DFT results

Fe4Co5Ge (C2/m); r²SCAN; density 8.49 g/cm³; energy above competing phases 6 meV/atom; cohesive energy 4.82 eV/atom; states at Fermi level 0.24 per eV per atom